tetragonal copper dialuminide (I4/mcm), self-supporting film (orientation (110), thickness 1.13 nm), 11 atomic layers, both faces Al-terminated and cut 0.77 Å above the next Cu layer / r2SCAN meta-GGA (remark: not checked against measurements) / excess energy over the bulk crystal (0 K, surplus atoms referred to Cu metal): 0.162 eV/atom / excess energy per nominal surface area (0 K, surplus atoms referred to Cu metal): 1.02 J/m²
methylated amorphous SiO2 (a model of SiOCH), with 2.8 Si-CH3 and 1.4 OH per nm², carrying the product of O-H* + Ru(dmbd)(CO)3 → O-Ru(CO)3(dmbd·H)*, reaction Ru(CO)3(dmbd·H)* + H2 → Ru(CO)2(dmbd·H)(H2)* + CO, 1.45 nm² cell / ωB97M-V//r2SCAN+rVV10 (remark: not checked against measurements; one patch of a glass that a learned potential made; the ligand could probably leave far faster unaided; the saddle may be that of another motion; the slab may have a lower form) / activation barrier (from the adsorbed state): 1.19 eV / transition-state energy (relative to the separated reactants): 1.11 eV
post-abstraction complex for MoO<sub>2</sub>F<sub>2</sub> + SiH<sub>3</sub> → MoO<sub>2</sub>F + SiH<sub>3</sub>F (gas phase), doublet / ωB97M-V//ωB97X-D3(BJ) (remark: not checked against measurements) / enthalpy at 298 K relative to the separated reactants: -140.5 kJ/mol
melt-quenched amorphous InGaZnO<sub>4</sub> (quench rate 3 K/ps), O atom (of a hydroxyl; neighbours Zn at 1.94 Å (which has 4 O), In at 2.11 Å (5 O); H at 0.990 Å; 0.99 Å from the defect) at interstitial H (charge +1; as a hydroxyl; nearest metals Zn at 2.5 Å, In at 2.6 Å, Ga at 2.9 Å, Zn at 2.9 Å and Zn at 3.1 Å), 1 eV broadening, energy scale calibrated to ZnO's measured peak / LAK with a full core hole on r2SCAN geometries (remark: such values missed their lab check; a learned potential made the glass; includes a lasting rearrangement of the glass) / onset of the O K-edge absorption (where the cross-section reaches 0.25 Mb): 532.94 eV / centroid of the O K-edge absorption (over 528 to 548 eV): 539.60 eV / peak energy of the O K-edge absorption (1st of 3 peaks): 536.6 eV / peak energy of the O K-edge absorption (2nd of 3 peaks): 538.8 eV / peak energy of the O K-edge absorption (3rd of 3 peaks): 541.1 eV
layer of SiO<sub>2</sub> on top of Si<sub>3</sub>N<sub>4</sub>, O atom (bonded to 3 Si at 1.69 to 1.75 Å; 4.0 Å from the defect's centre; 0.4 Å into the amorphous SiO2 from the interface) at an O vacancy (charge +2; 2.7 Å into the amorphous SiO2 from the interface) in a stack / PBEsol ΔSCF on HSE06 geometries (remark: atoms' shifts narrowly missed their lab check; one small model of the interface) / core-level O 1s binding-energy shift (relative to the mean line inside the amorphous SiO2 without the defect): 2.73 eV / initial-state part of the O 1s shift (relative to the mean line inside the amorphous SiO2 without the defect): 3.13 eV / final-state (screening) part of the O 1s shift (relative to the mean line inside the amorphous SiO2 without the defect): -0.40 eV
two-atom system of uncharged F and Kr in free space, lowest electronic state found, relative to the separate atoms / scalar-relativistic Hartree-Fock (remark: not checked against measurements) / interaction energy (0.45 Å apart): 915.9 eV / interaction energy (0.5 Å apart): 682.1 eV / interaction energy (0.6 Å apart): 400.3 eV / interaction energy (0.7 Å apart): 238.2 eV / interaction energy (0.8 Å apart): 140.0 eV / interaction energy (0.9 Å apart): 83.02 eV
Ru(0001)-(2×2) with 0.25 ML of O in hcp sites, W atom (bonded to 6 C, and to 3 Ru of the surface) of intact adsorbed W(CO)6, coverage 0.99 per nm² / r2SCAN+rVV10 (remark: at best metastable, as a reacted form is lower) / shortest bond length W-C: 2.06 Å / longest bond length W-C: 2.09 Å / bond length W-Ru (to the surface): 2.82 Å / height above the adsorbate-free surface's top heavy atom: 1.4 Å
clean Mo(110), MoOCl4 adsorbed on a full inhibitor layer of 3-hexyne (bound by hexyne → C6H9* + ½ H2; 3.3 per nm²), 1.54 nm² cell / rev-vdW-DF2//r2SCAN+rVV10 (remark: not checked against measurements; the adsorbed precursor is ionized, so this holds only at about one per cell) / molecular adsorption energy (negative if bound): -1.57 eV
L21 Ni<sub>2</sub>ScAl / RPBE (remark: not checked against measurements) / ballistic conductance per area (across the (001) plane): 0.703 ×10¹⁵ S/m² / ballistic conductance per area (across the (110) plane): 0.826 ×10¹⁵ S/m² / ballistic conductance per area (across the (111) plane): 0.906 ×10¹⁵ S/m² / ballistic conductance per area (mean over all planes): 0.821 ×10¹⁵ S/m²
tetragonal hafnium(IV) oxide (P4<sub>2</sub>/nmc), Cr substituting for Hf / r2SCAN with HSE06 band edges (remark: less sure for a partly filled d or f shell; the host's gap may be too narrow; this method missed its lab check) / transition level above valence band (0/-1): 2.48 eV / transition level below conduction band (0/-1): 3.88 eV / transition level above valence band (-1/-2): 4.46 eV / transition level below conduction band (-1/-2): 1.90 eV
gas-phase ion-pair formation e⁻ + MoO2Cl(OMe) → MoO2Cl⁻ + OCH3⁺ (rearranged) + e⁻ / PBE0-D3(BJ)//ωB97X-D3(BJ) (remark: not checked against measurements; a ground state's spin is unsure) / thermochemical threshold energy at 0 K: 8.94 eV
Sr<sub>5</sub>Ti<sub>4</sub>O<sub>13</sub> (Ruddlesden-Popper), (001) film at 0% biaxial strain, space group Ccce / r2SCAN+rVV10 (remark: not checked against measurements) / strain energy relative to the stress-free cell: 0.0 meV per formula unit / mean in-plane stress (positive if tensile): 0.0 GPa
gaseous Fe(O2CH), name: (formato)iron / B2GP-PLYP-D3(BJ)//ωB97X-D3(BJ) (remark: the quartet is spin-contaminated, so the true gap may differ much; a ground state's spin is unsure) / electronic energy of the quartet relative to the sextet: 0.55 eV
amorphous In-Ga-Zn oxide (In:Ga:Zn = 4:2:3), O atom (bonded to 2 In, 1 Ga and 1 Zn; 3.25 Å from the defect) at an O vacancy holding one H (charge -1; as H on metal; the missing O was bonded to 1 In, 1 Ga and 2 Zn; nearest metals Zn at 1.6 Å, In at 2.0 Å, In at 2.2 Å, Zn at 2.3 Å and Ga at 3.0 Å) / HSE06 on r2SCAN geometries (remark: such values missed their lab check; a learned potential made the glass; it may ionize in a larger cell; metals trap two of the electrons, and in HSE06 such forms are almost never as stable as charge +1) / quadrupole coupling C_Q of ¹⁷O: -2.98 MHz
3-atom Cu cluster on Ge(100)-(2×1):H with one H on each dimer atom, lowest form found, unreacted with the surface / r2SCAN+rVV10 (remark: this method missed its lab check; rests on an intact structure that is metastable against reacting with the surface; the flat form isn't level) / energy per atom relative to the bulk metal: 1.57 eV / binding energy per atom against free atoms (positive if bound): 2.57 eV
Ru in place of one Cu atom 3.6 Å below the Cu(100) surface / rev-vdW-DF2 (remark: this method missed its lab check on pure metals) / substitution energy (Ru taken from solid Ru, Cu returned to solid Cu): 1.01 eV / segregation energy (from the like site 5.4 Å deep, negative if this site is favored): 0.04 eV
polar orthorhombic (Pca21) HfO<sub>2</sub> with Sb on 18.8% of the cation sites and compensating vacancies on 4.69% of the O sites, stress-free, one quasi-random Hf26Sb6O61 cell / DFT-LDA (remark: not checked against measurements) / lattice constant a: 5.254 Å / lattice constant b: 5.023 Å / lattice constant c: 5.057 Å
tetragonal Ru<sub>2</sub>Al<sub>3</sub> (I4/mmm), vacancies created by randomly removing Ru atoms, 12.0 per 100 lattice sites, or 30% of the Ru sites, atoms at rest, averaged over directions / LDA + Kubo-Greenwood on PBEsol geometries (remark: not checked against measurements) / residual resistivity: 160 μΩ cm / residual resistivity per defect concentration: 13 μΩ cm per % of sites
low-temperature Ni<sub>3</sub>Sn<sub>2</sub>, r2SCAN structure, axes b < a < c / r2SCAN meta-GGA / ballistic conductance per area (across the (111) plane): 0.516 ×10¹⁵ S/m²
beta-trisilicon tetranitride (P6<sub>3</sub>/m), C–O complex (C<sub>Si</sub>–O<sub>N</sub>), charge -2, spin 1/2, on the N site with 3 Si at a mean 1.74 Å, about C1 symmetry, nucleus: O with 2 Si at 1.59 to 1.64 Å, part of the defect, 2.4 Å from the atom with the most spin / DD-PBE0 on HSE06 geometries / isotropic ¹⁷O hyperfine coupling a: -27.0 MHz / axial ¹⁷O hyperfine coupling b (A∥ = a + 2b): -4.32 MHz / quadrupole coupling eQVzz/h of ¹⁷O: -5.07 MHz / net spin on the atom (in its Voronoi cell): 0.029 electrons
CH<sub>3</sub>N(CH)CH* → CH<sub>3</sub>NCH* + CH* on Al/Ir-terminated IrAl(110) / RPBE//rev-vdW-DF2 / activation barrier from the adsorbed reactant: 1.60 eV
gas-phase negative ion formation via e⁻ + GaH<sub>2</sub>F → GaHF + H⁻ / r2SCAN-D4//ωB97X-D3(BJ) (remark: not checked against measurements) / thermochemical threshold energy at 0 K: 2.53 eV
amorphous phase of In-Ga-Zn-O with 3:1:2 cation stoichiometry, O atom (bonded to 2 In and 1 Ga at 1.87 to 2.36 Å), defect-free, quenched sample 3 / HSE06 on r2SCAN geometries (remark: such values missed their lab check; a learned potential made the glass; the sign means little, as η is near 1) / quadrupole coupling C_Q of ¹⁷O: 2.08 MHz
HF<sub>2</sub>⁻-induced Si–O bond scission in Si(CH<sub>3</sub>)(OH)<sub>2</sub>–OSi(OH)<sub>3</sub> (low-k OSG cluster model) in aqueous solution, 3 further explicit waters, etchant at 1 mol/L, associative path / ωB97M-V/SMD//B3LYP-D4 (remark: this method missed its lab check; the change with temperature is unreliable) / Gibbs energy barrier at 80 °C (largest rise from the reactants or any minimum reached first): 57.4 kJ/mol / log10 of the Eyring rate per bond in s⁻¹ (80 °C, 1 mol/L of etchant): 4.4
4H-carborundum, Y substituting for Si, in its lowest form at each charge / DD-r2SCAN (remark: the spin is unsure; not checked against measurements) / relaxation volume (charge +1, Fermi level at the valence band top): 13.6 Å³ / relaxation volume (charge +1, Fermi level at the conduction band bottom): 14.1 Å³ / slope of the formation energy with tensile biaxial strain in the (001) plane (charge +1, Fermi level at the valence band top): -437 meV/% / slope of the formation energy with tensile strain under uniaxial stress along [100] (charge +1, Fermi level at the valence band top, minimum over orientations): -180 meV/% / slope of the formation energy with tensile strain under uniaxial stress along [100] (charge +1, Fermi level at the valence band top, maximum over orientations): -171 meV/%
cubic ruthenium monoaluminide (Pm-3m), vacancy-mediated Ge diffusion, on Al's site, paired with a vacancy of Al / RPBE on r2SCAN geometries (remark: the same calculation in r2SCAN missed its lab check; a structure wasn't relaxed in its final electronic state; an upper bound; the vacancy wasn't relaxed in its final electronic state) / activation energy of diffusion at a fixed vacancy concentration: 2.80 eV
monoclinic ordered Hf<sub>0.5</sub>Zr<sub>0.5</sub>O<sub>2</sub> (Pc), Ti substituting for Hf, polar orthorhombic phase, Hf and Zr in alternate (001) planes, charge -1, spin 1/2, about C1 symmetry, nucleus: O with 2 Zr at 2.11 to 2.22 Å, 1 Ti at 2.14 Å and 1 Hf at 2.23 Å, 2.14 Å from the atom with the most spin / r2SCAN on HSE06 geometries / quadrupole coupling eQVzz/h of ¹⁷O: -1.55 MHz / net spin on the atom (in its Voronoi cell): 0.004 electrons
the reactant complex of the gas-phase reaction Si(CH3)2(N(CH3)2)2 + cyclo[NHSiH2NHSiH2] → Si(CH3)2(N(CH3)2)(cyclo[NSiH2NHSiH2]) + HN(CH3)2, singlet; second reactant: a molecular model of a silazane ring of two Si; surface modeled: silicon nitride / ωB97X-D3(BJ) / N-Si distance (additional bond between the two reactants): 2.49 Å / N-Si Mayer bond order (additional bond between the two reactants): 0.20 / total Hirshfeld charge on the first reactant's atoms: 0.18 e
SiMe3(NMe2) adsorbed on bare α-MoO3(010), coverage 0.77 per nm², reacted: split into SiC4H12N (on O) and CH3O (with O from the surface, unbound), 1 Si-C bond opened / RPBE-D3//r2SCAN+rVV10 (remark: not checked against measurements; other products may be lower) / reactive adsorption energy from the gas (negative if exothermic): -0.52 eV
Σ29 (423)[11-2] symmetric tilt grain boundary in CsCl-type RhAl / r2SCAN meta-GGA / shortest Al-Al distance: 2.50 Å / shortest Al-Rh distance: 2.35 Å / shortest Rh-Rh distance: 2.73 Å
amorphous In-Ga-Zn oxide (In:Ga:Zn = 5:1:6), O atom (neighbours Ga at 1.91 Å (which has 4 O), Zn at 2.01 Å (4 O), In at 2.26 Å (5 O), In at 2.28 Å (5 O); 2.14 Å from the defect) at an O vacancy (charge +2; the missing O was bonded to 1 In, 1 Ga and 2 Zn; nearest metals Zn at 2.0 Å, Ga at 2.1 Å, In at 2.3 Å, Zn at 2.8 Å and Zn at 3.0 Å), 1 eV broadening, energy scale calibrated to ZnO's measured peak / LAK with a full core hole on r2SCAN geometries (remark: such values missed their lab check; a learned potential made the glass) / onset of the O K-edge absorption (where the cross-section reaches 0.25 Mb): 531.80 eV / centroid of the O K-edge absorption (over 528 to 548 eV): 538.36 eV / peak energy of the O K-edge absorption (1st of 2 peaks): 534.1 eV / peak energy of the O K-edge absorption (2nd of 2 peaks): 538.8 eV
Ru atom inserted into amorphous Mo<sub>2</sub>C, relaxed from the largest voids, mean over sites / r2SCAN meta-GGA (remark: a learned potential made the glass) / Bader charge of Ru (at rest): -0.35 e / Bader volume of Ru (at rest): 15.2 Å³ / magnetic moment of Ru (at rest): 0.0 μB / distance from Ru to its nearest atom (at rest): 2.11 Å